- loss of one F atom from adsorbed BHF to the Mo(111) surface, leaving BH* and F*: r2SCAN+rVV10//rev-vdW-DF2 (remark: not checked against measurements) reaction energy (each species adsorbed separately) -0.30 eV
- bare Co(0001), F atom (in F5Mo; bonded to Mo, and to 2 Co of the surface; one of 2 alike) of the adsorbed product of the step MoF6 → MoF5* + F*, coverage 1.19 per nm²: PBEsol ΔSCF on r2SCAN+rVV10 geometries (remark: not checked against measurements; the product may have lower forms) core-level F 1s binding-energy shift (relative to F bonded to Mo in gaseous MoF6, after adding the adsorbate-free surface's work function) -4.18 eV
- amorphous form of InGaZnO4, In atom (bonded to 5 O; 2.57 Å from the defect) at interstitial H (charge +1; as a hydroxyl; nearest metals Ga at 2.4 Å, In at 2.6 Å, Ga at 2.8 Å, Ga at 2.9 Å and Zn at 3.0 Å): DFT-r2SCAN (remark: not checked against measurements; a learned potential made the glass; includes a lasting rearrangement of the glass; without the cell's charged background, about 0.2 eV higher per unit of positive charge; with the core hole its sign may differ) initial-state In 1s binding-energy shift (relative to its element's mean in the defect-free film) -0.07 eV, initial-state In 1s binding-energy shift (relative to the same atom without the defect) 0.26 eV
- AlCl2 on the (111) surface of rhodium: RPBE//rev-vdW-DF2 (remark: the same calculation in rev-vdW-DF2 missed its lab check; some starts fell apart, so it may be short-lived) formation energy (against Al(s), HCl(g) and H2(g)) -3.21 eV
- first intermediate in the aqueous cleavage of the Sn-O bond of Sn(OH)3-OSn(OH)3 (a cluster model of SnO2) by F⁻, 1 further explicit water, etchant at 1 mol/L, a path on which the metal first binds the new group; at this point: with the bond whole and a new group other than water on the metal: ωB97M-V/SMD//B3LYP-D4 Sn-O Wiberg bond order (bond to the leaving group) 0.65, intrinsic atomic orbital charge on the central Sn 2.00 e, intrinsic atomic orbital charge on the leaving O -1.05 e, Sn-F Wiberg bond order (new bond) 0.44
- Gd–Ge co-doped polar o-phase Hf0.5Zr0.5O2 (Pca2_1) with Gd on 12.5% and Ge on 6.25% of cation sites, compensated by vacancies on 3.12% of O sites, stress-free, one quasi-random Hf13Zr13Gd4Ge2O62 cell: r2SCAN+rVV10 mean Bader charge of Gd 2.22 e, mean Bader charge of Hf 2.72 e, mean Bader charge of Zr 2.68 e, mean Bader charge of Ge 2.48 e, mean Bader charge of O -1.36 e
- HCl adsorbed on fluorinated monoclinic HfO2(-111), with 18.3 F per nm², coverage 0.76 per nm², intact: HSE06-D3//r2SCAN+rVV10 (remark: not checked against measurements; the surface is metastable, as it has a lower form; a bond of the surface opens) adsorption energy (negative if bound) -0.42 eV
- gaseous 1-dimethylamino-2-methyl-2-propanol (Hdmamp), C atom (bonded to 3 H and N; one of 2 alike), isolated molecule: r2SCAN+rVV10 shortest bond length C-H 1.09 Å, longest bond length C-H 1.10 Å, bond length C-N 1.45 Å
- amorphous SiO2 film surface with an areal OH density of 4.1/nm², reaction O-H* + Ru(tmm)(CO)3 → O-Ru(CO)3(tmm·H)* (Ru(tmm)(CO)3 = tricarbonyl(trimethylenemethane)ruthenium) at a full inhibitor layer of benzotriazole (bound by benzotriazole + OH* → C6H4N3* + H2O; 2.1 per nm²), less one molecule per cell,, 1.45 nm² cell: optB88-vdW//r2SCAN+rVV10 (remark: not checked against measurements; one patch of a glass that a learned potential made; the reference layer relaxed to a lower form; the slab has a lower form) reaction energy (from the separated reactants to the adsorbed products) -0.93 eV
- H-covered Si(111), reaction SiCl2(g) + H* → SiHCl2* (insertion in a surface bond) at a surface Si atom, 1.15 nm² cell: r2SCAN+rVV10 zero-point correction to the activation barrier (from the adsorbed state) 0.00 eV, zero-point correction to the transition-state energy (relative to the separated reactants) 0.00 eV, zero-point correction to the adsorption energy before reaction 0.00 eV, zero-point correction to the reaction energy (from the separated reactants to the product) 0.07 eV
- beta-Si3N4 in P63/m, C on Si's site, charge +1, spin 1/2, about Cs symmetry, nucleus: Si with 4 N at 1.73 to 1.75 Å, 3.35 Å from the atom with the most spin, mean of 2 alike: DFT-HSE06 (remark: the isotropic part lacks core polarization) principal ²⁹Si hyperfine value (smallest in size) 1.52 MHz, principal ²⁹Si hyperfine value (middle in size) 3.24 MHz, principal ²⁹Si hyperfine value (largest in size) 3.37 MHz
- gaseous ScH2⁺, cation of: scandium dihydride: ωB97M-V//ωB97X-D3(BJ) (remark: a ground state's spin is unsure) ground-state spin multiplicity 1
- hydroxylated (0001) face of wurtzite-phase ZnO with bridging OH at an areal density of 5.6 nm⁻², band of the antisymmetric Mo-O stretch of O bonded to Mo and Zn (one mode per cell) at the reacting site after the step O-H* + MoO2Cl2 → O-MoO2Cl* + HCl, 1.1 nm² cell: rev-vdW-DF2 (remark: not checked against measurements; the slab has an unscreened polarization field; the product may have lower forms) infrared intensity (per cell, field normal to the surface) 0.6 km/mol
- ionizing collision of an electron with a free LaFCl2 molecule producing LaFCl + Cl⁺ + 2e: r2SCAN-D4//ωB97X-D3(BJ) (remark: not checked against measurements) thermochemical threshold energy at 0 K 18.31 eV
- amorphous Ta2O5 film surface with an areal OH density of 4.7/nm², reaction [C2H3O2]H* + Hf(NMe2)4 → [C2H3O2]Hf(NMe2)3* + HNMe2 (Hf(NMe2)4 = tetrakis(dimethylamido)hafnium) at a full inhibitor layer of acetic acid (bound by AcOH + OH* → C2H3O2* + H2O; 3.9 per nm²), 1.27 nm² cell: HSE06-D3(BJ)//r2SCAN+rVV10 (remark: not checked against measurements; one patch of a glass that a learned potential made; the slab has a lower form) reaction energy (from the separated reactants to the adsorbed products) -2.73 eV, reaction energy (from the separated reactants to the separated products) -2.06 eV
- ordered Sc0.125Al0.875N in Cm, point defect Zn_Al, an ordered alloy, on the 2a site with 4 N neighbours at a mean 1.91 Å: DFT-HSE06 (remark: the host's gap may be too narrow; not checked against measurements) transition level above valence band (0/-1) 1.02 eV, transition level below conduction band (0/-1) 4.36 eV
- the reaction HCOOH* → HCOO* + H* on Ru(0001) precovered with 1.3 PhEt per nm², 1.59 nm² cell, PhEt: ethylbenzene: optB88-vdW//rev-vdW-DF2 (remark: the same calculation in rev-vdW-DF2 missed its lab check on clean surfaces' barriers; the clean surface's cell may differ in width) energy of the transition state less that on the clean surface, both relative to the gas -0.03 eV
- gas-phase reaction Cu(acac)2 → Cu(acac)(CH3) + CH3C(O)CHCO, acac: acetylacetonate: ωB97M-V//PBE0-D3(BJ) (remark: this method missed its lab check on main-group barriers; the saddle lies below the separated products; a bond opens before this saddle, over an unknown barrier) activation enthalpy at 298 K (one step) 231.9 kJ/mol
- δ′-niobium nitride in P63/mmc: RPBE//rev-vdW-DF2 (remark: not checked against measurements) harmonic free energy of formation at 200 °C (from solid Nb and N2 gas at 1 bar) -0.681 eV/atom, harmonic free energy of formation at 300 °C (from solid Nb and N2 gas at 1 bar) -0.629 eV/atom, harmonic free energy of formation at 400 °C (from solid Nb and N2 gas at 1 bar) -0.578 eV/atom
- amorphous SiOₓ with x = 1.5 (modelled as Si44O66), reaction Si-O + H2O → Si-OH + H-O of one molecule with one Si-O bond, lowest found in a search over such bonds: r2SCAN on r2SCAN+rVV10 geometries (remark: barely checked against measurements; the glass is a bond-switching model; probably about 0.2 eV too low, to judge by coupled cluster on molecules) transition-state energy (relative to the free gas and the empty glass) 0.62 eV
- gas-phase ion-pair dissociation e⁻ + V(O)H3 → V(O)H2⁺ (rearranged) + H⁻ + e⁻: ωB97M-V//ωB97X-D3(BJ) (remark: not checked against measurements; unsure, as CCSD(T) disagrees) thermochemical threshold energy at 0 K 8.60 eV
- CF3CH2OH(ads) on clean Cu(111), coverage 1.14 per nm², intact: rev-vdW-DF2 (remark: the same calculation in r2SCAN+rVV10 missed its lab check) adsorption energy (negative if bound) -0.35 eV
- WCl5 adsorbed on the hydroxylated (0001) surface of α-Al2O3, with 15.3 bridging OH groups per nm², coverage 0.73 per nm², intact: ωB97M-V//r2SCAN+rVV10 (remark: not checked against measurements; at best metastable, as a reacted form is lower in r2SCAN+rVV10; a bond of the surface opens) adsorption energy (negative if bound) -1.33 eV
- cobalt disilicide in Fm-3m, fluorite-type structure, under a constant hydrostatic pressure of 8 GPa, in tension along [111], other stresses relaxed, stress and strain counted from the hydrostatic state: DFT-r2SCAN distance between the Si-Si neighbours that the load stretches most (at 9.4% tensile strain) 2.822 Å